DFT results

Compound, Space group, Method, Magnetic moment [μB/atom]
In10 Mo1 S2, P3m1, r²SCAN+rVV10, 0.00
SrPbO3, Pm-3m, r2SCAN, 0.00
SrCaPb2S4, P4/nmm, r2SCAN, 0.00
Al2 P3 Si5, I-4m2, r2SCAN, 0.00
Ba4 Cl1 F1 N2, R-3m, r²SCAN+rVV10, 0.00
Na2TiBr6, R-3, r²SCAN+rVV10, 0.00
Be1 Ir2 Zn1, Fm-3m, r2SCAN, 0.00
TaO2I, Cmcm, r2SCAN, 0.00
NaAsF6 (sodium hexafluoroarsenate(V)), P1, r2SCAN, 0.00
MgSbO(BO3), Pnma, HSE06, 0.00
As2 Sc1 Y1, R-3m, r2SCAN, 0.00
Ag2 P2 S11 Ti2, Pnma, r²SCAN+rVV10, 0.00
K1 P1 S1 Se3 Sr1, Pnma, r²SCAN+rVV10, 0.00
Lu1 O3 Sb1, R3m, r²SCAN+rVV10, 0.00
Li10Ti2Si3O15, Cmc21, r2SCAN, 0.00
Ge1 Li2 S4 Sn1, I-42m, r²SCAN+rVV10, 0.00
Hf4CuGe, I422, r2SCAN, 0.10
Ag2 Sb4 Te3, P-3m1, r2SCAN, 0.00
Li2TiF6 (lithium hexafluorotitanate), P-31m, r2SCAN, 0.00
Cl2 Cs1 Ge1 I1, Cm, r²SCAN+rVV10, 0.00
LuCl3 (lutetium trichloride), R-3, HSE06+D3, 0.00
Br1 H3 I2 Sr3, Cmme, r²SCAN+rVV10, 0.00
c-indium sesquioxide, -, r2SCAN, 0.00
alpha-anhydrous magnesium sulfate, -, r²SCAN+rVV10, 0.00